Computed values

Within r2SCAN+rVV10, Sr2ZnO2Br2 [I4/mmm] is found to have an electron band mass of 0.39 mₑ.

Within r2SCAN+rVV10, SeSBr₂ [Cc] is found to have an electron band mass of 2.31 mₑ.

Within r²SCAN, LiCa₃Cu₂As₃ [Amm2] is found to have an electron band mass of 0.19 mₑ.

Within r²SCAN, Fe₂Se₃ [Imm2] is found to have an electron band mass of 2.18 mₑ.

NaSH [Imm2] was studied in r2SCAN+rVV10, where its electron band mass equals 0.48 mₑ.

Within r2SCAN+rVV10, Sr₂CaMgSn₂ [P-4m2] is found to have an electron band mass of 0.62 mₑ.

YGaSe3 [Cmc21] was studied in r²SCAN, where its electron band mass equals 0.43 mₑ.

Within r2SCAN+D4, Cd₃Sb₂S₄Br₄ [C2/m] is found to have an electron band mass of 0.52 mₑ.

Within r²SCAN, NbWHSe₄ [P-6m2] is found to have an electron band mass of 0.67 mₑ.

Ca₂NBr [R-3m] was studied in r2SCAN+rVV10, where its electron band mass equals 0.58 mₑ.

defect chalcopyrite HgGa₂S₄ [I-4] was studied in r2SCAN+rVV10, where its electron band mass equals 0.22 mₑ.

TiGeO3 [R-3] was studied in r²SCAN, where its electron band mass equals 1.98 mₑ.